Formula  Symmetry  Theory  Result
SmZn5  P6/mmm, no. 191  r2SCAN  interband contribution to ε2 at 0.5 eV 45; interband contribution to ε2 at 0.75 eV 24; interband contribution to ε2 at 1 eV 23; interband contribution to ε2 at 1.25 eV 25; interband contribution to ε2 at 1.5 eV 22; interband contribution to ε2 at 2 eV 24
Ba2OSe3Zr  Immm, no. 71  r2SCAN+rVV10  E(VB) − E(VB−1) 0.27 eV
CuFePd2  I4/mmm, no. 139  r2SCAN  elastic constant C11 245 GPa; elastic constant C12 131 GPa; elastic constant C13 163 GPa; elastic constant C33 218 GPa; elastic constant C44 104 GPa; elastic constant C66 90.9 GPa
Ba2BiCa2NSb  I4mm, no. 107  r2SCAN+rVV10  formation energy from the elements -1.18 eV per atom
CoFeNi2  I4/mmm, no. 139  r2SCAN  average volume per atom 10.9 Å³/atom
RhPd3Zn4  Pmmm  r2SCAN  Rh-4d N(EF) per eV per Rh atom 0.20; Pd-4d N(EF) per eV per Pd atom 0.093; Zn-3d N(EF) per eV per Zn atom 0.006
Br6Fr2Mo  Fm-3m, no. 225  r2SCAN+U+rVV10  magnetic moment per atom 0.22 μB per atom
Na2O7Sb4  C2/c, no. 15  r2SCAN  electron effective mass at 12° from the c axis 0.88 m₀; effective electron mass in the b direction 1.2 m₀; me* (12° from a*) 1.7 m₀
AgBr4HgNa  Imma, no. 74  r2SCAN+rVV10  electron occupation of the 4d subshell per silver atom 9.9; DOS-weighted average of E − E_VBM over occupied Ag 4d states -2.09 eV; electron occupation of the 5d subshell per mercury atom 10; DOS-weighted average of E − E_VBM over occupied Hg 5d states -6.23 eV; electron occupation of the 4p subshell per bromine atom 5.6; DOS-weighted average of E − E_VBM over occupied Br 4p states -2.17 eV
LaRhIrSb2  P4/nmm  r2SCAN  average volume per atom 21.9 Å³/atom
HfNb2Ta  P4/mmm, no. 123  r2SCAN  average volume per atom 19.1 Å³/atom
BaLaMg10  Pmmm  r2SCAN  Drude plasma frequency 3.41 eV; rms electron group velocity at EF 4.66 ×10⁵ m/s; electrical resistivity times electron MFP 21.2 ×10⁻¹⁶ Ω m²; minimum plasma frequency 2.86 eV; ħω_p (max) 4.21 eV; resistivity × MFP along the best axis 14.6 ×10⁻¹⁶ Ω m²